When SiHCl(ads) on Co(0001) is calculated with rev-vdW-DF2 (remark: some starts fell apart, so it may be short-lived), the shortest Si-Co distance (adsorbate Si, surface Co) is 2.23 angstrom, the shortest Cl-Co distance (adsorbate Cl, surface Co) is 2.50 angstrom, the Si-H bond length of the adsorbed species is 1.50 angstrom and the Si-Cl bond length of the adsorbed species is 2.22 angstrom.